Crystal & System & Method & Remark & Arrhenius activation energy referenced to the adsorbed state at 250 °C [eV] & log10 of the frequency factor for reaction of the adsorbed molecule in s⁻¹ at 250 °C & log10 k_fwd (k_fwd in s⁻¹, adsorbed reactant) at 250 °C & log10 of the rate constant of the reverse reaction in s⁻¹ at 250 °C & log10 of the reaction probability at 250 °C \\
\hline
SiOCH model surface of methylated a-SiO2 (2.8 Si-CH3/nm², 1.4 OH/nm²) & reaction O-H* + EtI → O-C2H5* + HI (EtI = iodoethane), supercell area 1.45 nm², p_gas = 10 Pa & transition-state theory on r2SCAN+rVV10 & this method missed its lab check on sticking probabilities; one patch of a glass that a learned potential made; the slab may have a lower form & 2.01 & 13.0 & -6.4 & -2.2 & -18.8 \\